At the r²SCAN level, GdMgGa (space group P-62m) shows a V/N of 23 Å^3/atom. At the r2SCAN+rVV10 level, the (0001) surface plane of TeSe₂ (space group R3̄m) shows an ionisation energy of 5.7 eV. At the an optimally tuned hybrid (PBE-based, with a spin-orbit correction) level, CuGeAsS (space group Pmn2₁) shows a calculated energy difference ΔEg between the smallest direct and fundamental band gaps using the optimally tuned (OT) hybrid of 0.19 eV. At the r²SCAN level, ScNi₆As₄ (space group P6̄m2) shows a net magnetic moment μ of 0.0 μ_B/atom. According to r²SCAN, a dilute solid solution of gallium in Pt₁₅GaB₁₆ (space group Cm) has a solution energy E_sol of the solute of 0.61 eV, a dissolution energy per dopant atom at saturation of 1.65 eV, a volume change per dopant atom of -0.4 Å3 and a dopant–vacancy binding energy of 0.82 eV. According to HSE06, CuGaTeS (space group Cc) has a calculated direct band gap of 1.68 eV and a bandgap calculated with spin–orbit coupling (SOC) of 1.60 eV. According to G0W0 with spin-orbit coupling, Cd8Zn8OSe7S8 (space group P1) has a calculated energy band gap of 1.9 eV. According to r2SCAN+rVV10, Ce₃In₄Ge (space group I4/mcm) has a V/N of 27 Å^3/atom. According to HSE06, NaCa2IO6 (space group P21/c) has a calculated energy band gap of 5.0 eV. At the r2SCAN+U level, Bi₂MgMnO₆ (space group R3) shows a largest local moment of 2.59 μB, a saturation magnetization of 0.00 T and a lowest energy among non-FM spin configurations, referenced to FM of -2 meV per magnetic atom. According to HSEsol, CsRb₇Na₁₆Sb₈Se₃₂ (space group I4̄2m) has a net magnetic moment μ of 0.0 μ_B/atom. At the DD-RSH-CAM with spin-orbit coupling level, PbP₇ (space group P2₁/c) shows an offset of the lowest direct gap above the band gap calculated with DD-RSH-CAM of 0.35 eV. In the lab, ZnGa2O4 (Fd-3m) shows a density of 6.1544 g/cm³. At the r²SCAN level, spinel ZnGa2O4 (space group Fd-3m) shows a ρ of 6.18 g cm⁻³, a decomposition energy ΔEd (compound minus competing phases) of -54 meV/atom and a cohesive energy of 4.66 eV atom⁻¹. According to r²SCAN, Sc₃CdC₂ (space group P6₃/mmc) has a V/N of 17 Å^3/atom. According to r2SCAN+rVV10, Cu₂CdSnTeS₃ (space group Cm) has a ρ of 5.28 g cm⁻³, a decomposition energy ΔEd (compound minus competing phases) of 39 meV/atom and a cohesive energy of 3.53 eV atom⁻¹. According to a search for surface states (r2SCAN), SrZrO₃ (space group Cmcm) (remark: may differ on a face or cut of like energy; the crystal distorts in a learned potential) has a calculated band gap narrowing due to occupied surface states of 0.65 eV.